Calculated properties

## wurtzite aluminum nitride (P6_3mc), nearest-neighbor Zn_Al–H_i pair, charge +1, spin 1/2, about Cs symmetry, nucleus: Al with 4 N at 1.87 to 1.90 Å, 1.9 Å from the atom with the most spin, mean of 2 alike
r²SCAN on HSE06 geometries results
aluminum-27 nuclear quadrupole coupling eQV_zz/h: 2.71 MHz
atomic spin population (Voronoi partitioning): -0.002 electrons

## alpha-Al2O3 (R-3c), Nb on Al's site, charge -1, spin 3/2, about C3 symmetry, nucleus: Al with 6 O at 1.87 to 1.98 Å, 2.68 Å from the atom with the most spin
r²SCAN on HSE06 geometries results
aluminum-27 nuclear quadrupole coupling eQV_zz/h: 1.71 MHz
atomic spin population (Voronoi partitioning): 0.015 electrons